Calculated properties

HfNi4AsP [Cmmm] was studied in r2SCAN meta-GGA, where its formation energy from the elements equals -0.66 eV per atom.
Within MACE-MPA-0 (machine-learned potential), Cr23C6-type Co23B6 is found to have a formation energy from the elements of -0.15 eV per atom.
Within DFT (PBEsol), Pt4SSe7 [Pm] (remark: doubtful: it includes the strain energy of another functional's geometry) is found to have a formation energy from the elements of -0.39 eV per atom.
Within MACE-MPA-0 (machine-learned potential), zirconium molybdenum iridium silicide (ZrMoIr2Si2) [Pmc2_1] is found to have a formation energy from the elements of -0.85 eV per atom.
cobalt nickel boride (CoNiB) [Ima2] was studied in PET-OMat-S (machine-learned potential), where its formation energy from the elements equals -0.24 eV per atom.
Within DFT-LDA, Mg4Ge2SnSiN8 [P1] is found to have a formation energy from the elements of -1.08 eV per atom.
Within PET-MAD-S 1.6 (machine-learned potential), Ga3AlAs4 [Cm] is found to have a formation energy from the elements of -0.49 eV per atom.
Co3Ni3Sn4TeS3 [Cm] was studied in r2SCAN meta-GGA, where its formation energy from the elements equals -0.21 eV per atom.
Within DFT (PBEsol), zirconium hafnium carbide (ZrHf5C6) [C2/m] is found to have a formation energy from the elements of -1.05 eV per atom.
Within DFT (PBEsol), thortveitite (scandium pyrosilicate) [C2/m] is found to have a formation energy from the elements of -3.27 eV per atom.
SnGeS2Se2 [C2/m] was studied in PBEsol+D3(BJ), where its formation energy from the elements equals -0.36 eV per atom.
C49 hafnium disilicide was studied in PW91 (remark: doubtful: it includes the strain energy of another functional's geometry), where its formation energy from the elements equals -0.55 eV per atom.
Ba2TiSnO6 [Fm-3m] was studied in DFT-LDA, where its formation energy from the elements equals -3.24 eV per atom.
Within DFT (PBEsol), tin hafnium oxide (SnHf3O8) [C2/m] is found to have a formation energy from the elements of -3.14 eV per atom.
the Li-Ag-In-Bi compound Li4Ag2InBi [R3m] was studied in DFT (PBEsol), where its formation energy from the elements equals -0.34 eV per atom.
MoNi [P4/nmm] was studied in r2SCAN meta-GGA (remark: doubtful: it includes the strain energy of another functional's geometry), where its formation energy from the elements equals 0.12 eV per atom.
KNaTa2O6 [R3] was studied in MACE-MPA-0+D3(BJ) (machine-learned potential), where its formation energy from the elements equals -2.82 eV per atom.
Within DFT (PBE), yttrium scandium indium nitride (Y2Sc3In3N8) [Cmm2] is found to have a formation energy from the elements of -0.96 eV per atom.
Mg3Sn2SiN6 [P31m] was studied in PBE+D3, where its formation energy from the elements equals -0.67 eV per atom.
Within LAK, Hf2SnS3Se3 [Cm] (remark: doubtful: it includes the strain energy of another functional's geometry) is found to have a formation energy from the elements of -1.18 eV per atom.
Within DFT (PBEsol), PbAs2O6 [P-31m] is found to have a formation energy from the elements of -1.32 eV per atom.
tin cadmium telluride (SnCdTe2) [R-3m] was studied in MACE-MPA-0 (machine-learned potential), where its formation energy from the elements equals -0.33 eV per atom.
barium strontium titanium oxide (Ba2SrTi3O9) [Cmmm] was studied in rSCAN (remark: doubtful: it includes the strain energy of another functional's geometry), where its formation energy from the elements equals -3.45 eV per atom.
Within r2SCAN meta-GGA, monoclinic cobalt monogermanide [C2/m] is found to have a formation energy from the elements of -0.06 eV per atom.
Within PET-MAD-S 1.6+D3(BJ) (machine-learned potential), cadmium indium selenide [Aem2] is found to have a formation energy from the elements of -0.71 eV per atom.
Within PET-OMAD-S (machine-learned potential), lithium zinc cadmium arsenide (Li4ZnCd3As4) [P-43m] is found to have a formation energy from the elements of -0.47 eV per atom.
zinc telluride was studied in SevenNet-l3i5 (machine-learned potential), where its formation energy from the elements equals -0.49 eV per atom. In the lab, it shows a formation enthalpy of -120.5 kJ/mol (zincblende, 298 K).
Within DFT (PBE), gold thallium iodide (AuTlI4) [P2_1/c] (remark: doubtful: it includes the strain energy of another functional's geometry) is found to have a formation energy from the elements of -0.38 eV per atom.
Within PBE+D3+SOC, an atomically thin sheet of Sn2Ge2Se5S3 (remark: doubtful: it includes the strain energy of another functional's geometry) is found to have a formation energy from the elements of -0.20 eV per atom.
wurtzite AlAs [P63mc] was studied in revPBE (remark: doubtful: it includes the strain energy of another functional's geometry), where its formation energy from the elements equals -0.49 eV per atom. In the lab, AlAs (cubic, F-43m) shows a formation enthalpy of -116.3 kJ/mol, or -0.6027 eV/atom (298 K).
Within SevenNet-l3i5 (machine-learned potential), SnSi2Ge3 [Pmn2_1] is found to have a formation energy from the elements of 0.05 eV per atom.
Within DFT (PBEsol), aluminum indium gallium arsenide (Al5In3Ga2As10) [Pm] is found to have a formation energy from the elements of -0.32 eV per atom.